First-principles data

WSi2 (I4/mmm), P on Si's site
functional: r2SCAN
remark: not checked against measurements
relative formation energy of P (most stable site = 0) under extreme W-rich conditions, at which a native defect forms at no energy cost: 0.00 eV
relative formation energy of P (most stable site = 0) under extreme Si-rich conditions, at which a native defect forms at no energy cost: 0.00 eV
ΔE_f relative to the most stable P site (midpoint chemical potentials): 0.00 eV

CoSi2 (Fm-3m), P on Si's site
functional: r2SCAN
remark: not checked against measurements
relative formation energy of P (most stable site = 0) under extreme Co-rich conditions, at which a native defect forms at no energy cost: 0.00 eV
relative formation energy of P (most stable site = 0) under extreme Si-rich conditions, at which a native defect forms at no energy cost: 0.39 eV
ΔE_f relative to the most stable P site (midpoint chemical potentials): 0.00 eV